[hybrid DFT (HSE06)] Al₃BAs₄(112̄0) slab (R3m, no. 160), 9.6 Å thick: calculated smallest direct gap = 1.349 eV
[PET-OMat-S (machine-learned potential)] As₂Sb₂Se₃Te₃, neutral arsenic antisite on the selenium site (next to 1 Sb) in a sheet, supercell size: 30 atoms, reference: pure elements: formation energy = 0.91 eV
[DFT-PBEsol] HgIn₂, film with its surfaces parallel to the (100) planes, thickness: approx. 9 Å: work function = 4.06 eV
[PBE+D3(BJ)] rhombohedral Bi2Te3 (R-3m), sheet, 2 layers: mean electron effective mass = 0.08 electron masses
[hybrid DFT (HSE06)] Sn₂Si₃Ge₅ (Cm, no. 8), neutral germanium antisite on the silicon site (site 1 of 2), 30 atoms/cell: calculated widest gap near the Fermi level = 0.623 eV, calculated gap between filled and empty levels = 0.623 eV
[DFT (LDA)] indium monoselenide (R3m, no. 160), 2D sheet, 2-layer stack: cleavage energy = 0.17 J/m²
[DFT (LDA)] HgMg4ZnS4Se2 (Cm): calculated widest gap near the Fermi level = 1.521 eV, calculated gap between filled and empty levels = 1.521 eV
[PBEsol+D3] θ-Al2O3 (C2/m), (100) surface, 17.4 Å film (remark: doubtful: it includes the strain energy of another functional's geometry): surface energy = 1.24 J/m² [experiment: Al2O3 (phase not stated): mean surface energy = 0.905 J/m² (polycrystal)]
[DFT (LDA)] In₂GaP₂As(010) slab (Imm2, no. 44), 6.1 Å thick (remark: doubtful: the result may owe much to the strain of another method's geometry): calculated smallest direct gap = 0.715 eV
[DFT (LDA)] Si₆GeC₅ (P31m, no. 157), nitrogen substituting for carbon (site 1 of 2), 1 of 15 replaced: calculated widest gap near the Fermi level = 1.498 eV, calculated gap between filled and empty levels = 0.000 eV
[DFT-PBEsol] Mg₃Zn₂HgO₆ (C2, no. 5): mean distance from Zn to its 4 nearest neighbours = 1.974 Å, mean distance from Hg to its 4 nearest neighbours = 2.240 Å
[MEAM (force field)] MnFe₃ (R3̄m, no. 166): elastic constant C44 = 32.89 GPa, Poisson's ratio (Hill average) = 0.382, longitudinal speed of sound in a polycrystal = 5.308 km/s, transverse speed of sound in a polycrystal = 2.316 km/s, elastic Debye temperature = 340.9 K
[PET-OMat-S (machine-learned potential)] CoCu₂(100) slab (I4/mmm, no. 139), 4.9 Å thick: surface energy = 1.86 J/m²
[DFT-PBE] niobium gallium carbide MAX phase, boron substituting for carbon, 1 of 8 replaced: lattice constant a = 3.152 Å, lattice constant c = 13.63 Å, mean distance from the doped site to its 6 nearest neighbours = 2.218 Å, change in volume per atom = 0.499 %
[DFT-PBEsol] Te₂GeO₆(010) slab (P2₁/c, no. 14), 6.9 Å thick: mean distance to the nearest neighbour = 1.907 Å, distance between the film's outermost nuclei = 4.903 Å, shortest distance between two atoms = 1.829 Å
[PW91] Ga₃AlN₄ (Cm, no. 8), neutral gallium vacancy (site 3 of 6), supercell size: 32 atoms, reference: pure elements (remark: doubtful: it includes the strain energy of another functional's geometry): formation energy = 7.08 eV
[hybrid DFT (HSE06)] lead telluride (Fm3̄m, no. 225): calculated smallest direct gap = 1.014 eV [experiment: smallest direct gap = 0.32 eV (rocksalt, 300 K, direct)]
[DFT (r2SCAN)] Mg2Si (Fm-3m), neutral Cu interstitial, 24-atom cell: largest shift of a host atom = 0.025 Å
[DFT-PBEsol] SiC (P3m1), Al substituting for Si (site 2 of 5), 1 in 20: lattice constant a = 3.090 Å, lattice constant c = 12.69 Å, mean distance from the doped site to its 4 nearest neighbours = 1.980 Å, change in volume per atom = 0.804 %
[RPBE] Cu₂NiSn(001) slab (Cmcm, no. 63), 6.5 Å thick: work function = 4.40 eV
[MACE-MPA-0+D3(BJ) (machine-learned potential)] InAlN₂ (Pmn2₁, no. 31): volume = 12.7 Å³ per atom
[DFT-PBE] TiTaSi₂ (Immm, no. 71), antimony substituting for silicon, 1 in every 16, with +1% equibiaxial strain parallel to (010) in the ordered crystal's frame (remark: doubtful): substitution energy = 0.89 eV
[DFT-PBE] Cu₃Al₅ (Pmm2, no. 25), neutral aluminum antisite on the copper site (site 1 of 2), 32-atom supercell, Cu-rich conditions: formation energy = 0.53 eV
[rev-vdW-DF2] In₂TeSe (P3m1, no. 156), 2D sheet, 1L: calculated smallest direct gap = 1.048 eV
[PET-OMAD-S (machine-learned potential)] WTiO₄(010) slab (Cmmm, no. 65), 6.9 Å thick: surface energy = 0.89 J/m²
[DFT (LDA)] GaScN₂(112̄0) slab (R3m, no. 160), 6.6 Å thick: ionization potential = 4.38 eV
[vdW-DF] GeCr₂SiTe₆ (R3, no. 146): calculated band gap = 0.37 eV
[MS2] rutile manganese(II) fluoride, neutral manganese vacancy, 24 atoms/cell (remark: doubtful: the moment doesn't fit the electron count, so bands are partly filled on this k-mesh): net spin moment of the cell = 3.812 μB, largest spin moment on one atom = 4.578 μB
[PET-OMat-S (machine-learned potential)] LiGa (Fd3̄m, no. 227), neutral gallium antisite on the lithium site, 32-atom supercell, Li-rich conditions: formation energy = 2.02 eV
[DFT (r2SCAN)] NiAs-type SnCu(112̄0) slab, 8.2 Å thick: density of states within about 0.2 eV of the Fermi level = 0.418 states/eV per atom
[DFT-PBE] Sc₂InN₃ (P3̄m1, no. 164), mercury substituting for indium, +3% (0001) biaxial strain ({111} of the parent cubic lattice), 1 out of 4 replaced (remark: doubtful): net spin moment of the cell = 0.000 μB, largest spin moment on one atom = 0.000 μB
[PET-OMat-S+D3(BJ) (machine-learned potential)] Ti₃Pt₃Ge₂Si (I4̄m2, no. 119): elastic constant C44 = 83.85 GPa